Simulation summary

Formula & Symmetry & Case & Method & Result \\
\hline
TaRh2 & I41/amd & - & r²SCAN+SOC & density of states within about 0.4 eV of the Fermi level 0.529 states/eV per atom \\
Y$_2$CoNi$_3$Ga$_4$ & P$\bar{4}$m2, no. 115 & neutral Ga vacancy (site 1 of 3), 30-atom supercell & DFT-r2SCAN & density of states within about 0.4 eV of the Fermi level 0.597 states/eV per atom \\
HfPd$_{14}$Ag & P4/mmm, no. 123 & - & r²SCAN+SOC & density of states within about 0.4 eV of the Fermi level 1.042 states/eV per atom \\
Co2FeAl & Fm-3m & Pt substituting for Fe, 1 in 8 & DFT-PBEsol & density of states within about 0.4 eV of the Fermi level 0.506 states/eV per atom; spin polarisation near the Fermi level -15.99 %; net spin moment of the cell 37.87 μB; largest spin moment on one atom 2.749 μB \\